First-principles data

Y2FePt3Ge4 (space group P-4m2, No. 115) by r2SCAN → cell length a 4.117 angstrom, c-axis lattice parameter 10.46 angstrom
WSSe (space group P-6m2, No. 187), Bi-for-Se substitution, 12.5% Bi by r2SCAN+D3(BJ) → cell length a 3.232 angstrom, c-axis lattice parameter 13.04 angstrom, average bond length at the dopant site (3 nearest neighbors) 2.861 angstrom, relative change in volume per atom 2.412 %
Ba2ScBiO6 (space group Fm-3m), Hf substituting for Bi, 1 in 4 by r2SCAN → cell length a 8.379 angstrom, average bond length at the dopant site (6 nearest neighbors) 2.088 angstrom, relative change in volume per atom -0.147 %
CuSiO3 (space group Pmma, No. 51), Al-for-Si substitution, 25% Al by r2SCAN+rVV10 (remark: not the ground state) → cell length a 8.337 angstrom, unit-cell edge length b 2.846 angstrom, c-axis lattice parameter 4.661 angstrom, average bond length at the dopant site (4 nearest neighbors) 1.750 angstrom, relative change in volume per atom -1.278 %
SrLaAgIn, (110)-oriented film, about 8 Å thick by PBEsol → cell length a 5.476 angstrom, unit-cell edge length b 7.745 angstrom, nearest-neighbor distance averaged over all atoms 3.221 angstrom, thickness between the outermost atoms 5.963 angstrom
Li2CoGeS4 (space group Pc), P substituting for S (site 1 of 4), 1 in 16 by HSE06 → cell length a 6.284 angstrom, unit-cell edge length b 6.540 angstrom, c-axis lattice parameter 10.07 angstrom, average bond length at the dopant site (4 nearest neighbors) 2.432 angstrom, relative change in volume per atom 0.661 %
LaAu2Zn2 (space group I4/mmm, No. 139), In-for-Zn substitution, 1 in 10 by r2SCAN → cell length a 4.176 angstrom, c-axis lattice parameter 12.14 angstrom, average bond length at the dopant site (8 nearest neighbors) 2.882 angstrom, relative change in volume per atom 1.550 %
Pb6SnSe4Te3 (space group Cm) by PBEsol → cell length a 7.616 angstrom, unit-cell edge length b 4.410 angstrom, c-axis lattice parameter 25.25 angstrom
ordered Zr0.25Ti0.75V2 (space group P3m1, No. 156), Hf-for-Ti substitution (next to 1 Ti, 12 V and 3 Zr), 1 in 9 by r2SCAN → cell length a 5.073 angstrom, c-axis lattice parameter 8.217 angstrom, average bond length at the dopant site (16 nearest neighbors) 3.072 angstrom, relative change in volume per atom 0.829 %
double perovskite Pb2CoTeO6 (space group C2/m, No. 12), Cr-for-Co substitution, 1 in 4 by r2SCAN → cell length a 9.759 angstrom, unit-cell edge length b 5.658 angstrom, c-axis lattice parameter 5.737 angstrom, average bond length at the dopant site (6 nearest neighbors) 2.035 angstrom, relative change in volume per atom -0.215 %
Ca2Ir4InGe3 (space group C222), As substituting for Ge (5-fold site), 1 in 9 by r2SCAN → cell length a 5.912 angstrom, unit-cell edge length b 5.907 angstrom, c-axis lattice parameter 10.64 angstrom, average bond length at the dopant site (5 nearest neighbors) 2.446 angstrom, relative change in volume per atom -0.498 %
Y2Ni4AlSi3 (space group C222, No. 21), Bi-for-Si substitution (4-fold site), 1 in 9 by r2SCAN → cell length a 5.635 angstrom, unit-cell edge length b 5.653 angstrom, c-axis lattice parameter 9.711 angstrom, average bond length at the dopant site (4 nearest neighbors) 2.571 angstrom, relative change in volume per atom 3.234 %
Tl4ZrSe4 (space group C2/m, No. 12) by r2SCAN+rVV10 → cell length a 14.22 angstrom, unit-cell edge length b 4.016 angstrom, c-axis lattice parameter 10.70 angstrom, calculated density 7.893 g/cm3, nearest-neighbor distance averaged over all atoms 2.827 angstrom, lattice angle β of the conventional cell 122.5 deg
B2 PdAl (space group Pm-3m, No. 221), Ga-for-Pd substitution, 1 in 16 by r2SCAN → cell length a 3.057 angstrom, average bond length at the dopant site (8 nearest neighbors) 2.707 angstrom, relative change in volume per atom 0.517 %
A15 Nb3Sn (space group Pm-3n) by r2SCAN → cell length a 5.302 angstrom [experiment: a = 5.28 Å (A15, 1.7 um layers in multifilamentary Cu-Sn composite wire)]
ScBiS3 (space group P21/m), Sb substituting for S (next to 3 Bi), 1 in 24 by HSE06 → cell length a 6.383 angstrom, unit-cell edge length b 3.845 angstrom, c-axis lattice parameter 11.39 angstrom, average bond length at the dopant site (3 nearest neighbors) 3.115 angstrom, relative change in volume per atom 1.261 %